{"formula": "Na₃Y(BO₃)₂", "sg": "P2₁/c", "xc": "r²SCAN", "rigidity modulus [GPa]": 26.4, "E [GPa]": 69.3, "transverse contraction ratio": 0.31, "ρ [g/cm3]": 3.15, "modulus of hydrostatic compression [GPa]": 60.8, "A^U": 2.2}
{"formula": "GaVO₂", "sg": "C2/m", "xc": "r2SCAN+U", "rigidity modulus [GPa]": 78.0, "E [GPa]": 197, "transverse contraction ratio": 0.26, "ρ [g/cm3]": 5.51, "modulus of hydrostatic compression [GPa]": 128, "A^U": 0.69}
{"formula": "87R-SiC", "sg": "R3m", "xc": "r²SCAN", "rigidity modulus [GPa]": 203, "E [GPa]": 469, "transverse contraction ratio": 0.16, "ρ [g/cm3]": 3.22, "modulus of hydrostatic compression [GPa]": 228, "A^U": 0.12, "expt.": "SiC (phase not stated): shear modulus 174 GPa (ceramic, reaction bonded, density 3210 kg/m3), Young's modulus 440 GPa (298 K), Poisson's ratio 0.19 (ceramic, sintered), density 3.2 g/cm³ (fibre), bulk modulus 227 GPa"}
{"formula": "Heusler Au₂ZrIn", "xc": "r²SCAN", "rigidity modulus [GPa]": 26.1, "E [GPa]": 73.8, "transverse contraction ratio": 0.41, "ρ [g/cm3]": 12.8, "modulus of hydrostatic compression [GPa]": 139, "A^U": 7.6}
{"formula": "C₄H₁₀N₄Si", "sg": "P2₁", "xc": "r2SCAN+rVV10", "rigidity modulus [GPa]": 3.2, "E [GPa]": 8.6, "transverse contraction ratio": 0.34, "ρ [g/cm3]": 1.26, "modulus of hydrostatic compression [GPa]": 9.1, "A^U": 6.7}
{"formula": "LaBiSb₂", "sg": "P4/mmm", "xc": "r2SCAN+rVV10", "rigidity modulus [GPa]": 14.0, "E [GPa]": 39.1, "transverse contraction ratio": 0.39, "ρ [g/cm3]": 8.45, "modulus of hydrostatic compression [GPa]": 59.7, "A^U": 4.2}
{"formula": "Hf₂AlN", "sg": "R3̄m", "xc": "r²SCAN", "rigidity modulus [GPa]": 96.1, "E [GPa]": 240, "transverse contraction ratio": 0.25, "ρ [g/cm3]": 10.5, "modulus of hydrostatic compression [GPa]": 160, "A^U": 0.74}
{"formula": "La₃Pt₂Si₂N₃", "sg": "I4/mmm", "xc": "r²SCAN", "rigidity modulus [GPa]": 68.3, "E [GPa]": 178, "transverse contraction ratio": 0.30, "ρ [g/cm3]": 8.74, "modulus of hydrostatic compression [GPa]": 147, "A^U": 0.30}
{"formula": "Mn2PdCuSb2", "sg": "R3m", "xc": "r²SCAN", "rigidity modulus [GPa]": 35.1, "E [GPa]": 93.6, "transverse contraction ratio": 0.33, "ρ [g/cm3]": 7.45, "modulus of hydrostatic compression [GPa]": 93.7, "A^U": 0.55}
{"formula": "V4Ru5In", "sg": "P4/mmm", "xc": "r²SCAN", "rigidity modulus [GPa]": 94.4, "E [GPa]": 248, "transverse contraction ratio": 0.32, "ρ [g/cm3]": 9.73, "modulus of hydrostatic compression [GPa]": 224, "A^U": 0.15}
{"formula": "BaNiSn₂", "sg": "Cmcm", "xc": "r²SCAN", "rigidity modulus [GPa]": 32.3, "E [GPa]": 81.8, "transverse contraction ratio": 0.27, "ρ [g/cm3]": 6.86, "modulus of hydrostatic compression [GPa]": 57.7, "A^U": 0.27}
{"formula": "LaRh₂GeP", "sg": "P4/nmm", "xc": "r²SCAN", "rigidity modulus [GPa]": 58.1, "E [GPa]": 155, "transverse contraction ratio": 0.33, "ρ [g/cm3]": 8.47, "modulus of hydrostatic compression [GPa]": 155, "A^U": 0.48}
{"formula": "PtCrTaO₆", "sg": "P4₂nm", "xc": "r2SCAN+U", "rigidity modulus [GPa]": 101, "E [GPa]": 266, "transverse contraction ratio": 0.32, "ρ [g/cm3]": 8.87, "modulus of hydrostatic compression [GPa]": 244, "A^U": 2.5}
{"formula": "Li₃In(BO₃)₂", "sg": "P2₁/c", "xc": "r²SCAN", "rigidity modulus [GPa]": 47.7, "E [GPa]": 121, "transverse contraction ratio": 0.27, "ρ [g/cm3]": 3.60, "modulus of hydrostatic compression [GPa]": 83.9, "A^U": 0.56}
{"formula": "Ba2PtH6", "sg": "Cmce", "xc": "r²SCAN", "rigidity modulus [GPa]": 22.0, "E [GPa]": 55.6, "transverse contraction ratio": 0.26, "ρ [g/cm3]": 6.07, "modulus of hydrostatic compression [GPa]": 38.9, "A^U": 0.23}
{"formula": "Sc₃MgPd₄", "sg": "R3̄m", "xc": "r²SCAN", "rigidity modulus [GPa]": 37.4, "E [GPa]": 101, "transverse contraction ratio": 0.35, "ρ [g/cm3]": 6.98, "modulus of hydrostatic compression [GPa]": 115, "A^U": 0.28}
{"formula": "BaNbO2(AsO4)", "sg": "P21/c", "xc": "r²SCAN", "rigidity modulus [GPa]": 27.5, "E [GPa]": 72.3, "transverse contraction ratio": 0.31, "ρ [g/cm3]": 4.74, "modulus of hydrostatic compression [GPa]": 59.0, "A^U": 1.3}
{"formula": "CaLa₂Ir₂", "sg": "P4/mbm", "xc": "r²SCAN", "rigidity modulus [GPa]": 23.0, "E [GPa]": 62.8, "transverse contraction ratio": 0.37, "ρ [g/cm3]": 9.26, "modulus of hydrostatic compression [GPa]": 77.9, "A^U": 0.20}
{"formula": "Sc₂ReB₆", "sg": "Pbam", "xc": "r²SCAN", "rigidity modulus [GPa]": 208, "E [GPa]": 481, "transverse contraction ratio": 0.16, "ρ [g/cm3]": 6.49, "modulus of hydrostatic compression [GPa]": 233, "A^U": 0.05}
{"formula": "BFN", "sg": "Fm3̄m", "xc": "r2SCAN+U", "rigidity modulus [GPa]": 93.7, "E [GPa]": 236, "transverse contraction ratio": 0.26, "ρ [g/cm3]": 6.44, "modulus of hydrostatic compression [GPa]": 165, "A^U": 0.17}
{"formula": "SrCdAs₂O₇", "sg": "P1̄", "xc": "r²SCAN", "rigidity modulus [GPa]": 35.8, "E [GPa]": 92.7, "transverse contraction ratio": 0.29, "ρ [g/cm3]": 5.09, "modulus of hydrostatic compression [GPa]": 74.1, "A^U": 0.39}
{"formula": "TiRhSn", "sg": "Cm", "xc": "r²SCAN", "rigidity modulus [GPa]": 59.5, "E [GPa]": 156, "transverse contraction ratio": 0.31, "ρ [g/cm3]": 8.06, "modulus of hydrostatic compression [GPa]": 136, "A^U": 0.28}
{"formula": "Co5Ir", "sg": "Cmmm", "xc": "r²SCAN", "rigidity modulus [GPa]": 100, "E [GPa]": 259, "transverse contraction ratio": 0.29, "ρ [g/cm3]": 11.6, "modulus of hydrostatic compression [GPa]": 209, "A^U": 1.5}
{"formula": "FeRh₅Cu₂", "sg": "I4/mmm", "xc": "r²SCAN", "rigidity modulus [GPa]": 96.5, "E [GPa]": 253, "transverse contraction ratio": 0.31, "ρ [g/cm3]": 11.1, "modulus of hydrostatic compression [GPa]": 224, "A^U": 0.92}
{"formula": "Sr₃Pd₆Sn₂", "sg": "Im3̄m", "xc": "r²SCAN", "rigidity modulus [GPa]": 30.2, "E [GPa]": 78.4, "transverse contraction ratio": 0.30, "ρ [g/cm3]": 7.61, "modulus of hydrostatic compression [GPa]": 64.9, "A^U": 0.30}
{"formula": "Nb3S4", "sg": "P-3m1", "xc": "r2SCAN+rVV10", "rigidity modulus [GPa]": 47.3, "E [GPa]": 118, "transverse contraction ratio": 0.25, "ρ [g/cm3]": 5.64, "modulus of hydrostatic compression [GPa]": 66.7, "A^U": 2.5}
{"formula": "V₂W₂Mo₃", "sg": "C2/m", "xc": "r²SCAN", "rigidity modulus [GPa]": 114, "E [GPa]": 299, "transverse contraction ratio": 0.31, "ρ [g/cm3]": 12, "modulus of hydrostatic compression [GPa]": 266, "A^U": 0.29}
{"formula": "CrFeGaC", "sg": "P3̄m1", "xc": "r²SCAN", "rigidity modulus [GPa]": 96.8, "E [GPa]": 242, "transverse contraction ratio": 0.25, "ρ [g/cm3]": 6.93, "modulus of hydrostatic compression [GPa]": 160, "A^U": 0.02}
{"formula": "CrFe₆Al₅", "sg": "Cmmm", "xc": "r²SCAN", "rigidity modulus [GPa]": 74.2, "E [GPa]": 182, "transverse contraction ratio": 0.23, "ρ [g/cm3]": 5.80, "modulus of hydrostatic compression [GPa]": 109, "A^U": 2.7}
{"formula": "Ca₂In₃", "sg": "Fdd2", "xc": "r²SCAN", "rigidity modulus [GPa]": 24.4, "E [GPa]": 60.9, "transverse contraction ratio": 0.25, "ρ [g/cm3]": 4.98, "modulus of hydrostatic compression [GPa]": 40.1, "A^U": 0.35}
{"formula": "NdNiO2", "sg": "P4/mmm", "xc": "r2SCAN+U", "rigidity modulus [GPa]": 83.0, "E [GPa]": 213, "transverse contraction ratio": 0.28, "ρ [g/cm3]": 7.70, "modulus of hydrostatic compression [GPa]": 161, "A^U": 0.72}
{"formula": "LaMgPd₂Ga₂", "sg": "P3̄m1", "xc": "r²SCAN", "rigidity modulus [GPa]": 33.6, "E [GPa]": 89.5, "transverse contraction ratio": 0.33, "ρ [g/cm3]": 7.23, "modulus of hydrostatic compression [GPa]": 87.4, "A^U": 2.4}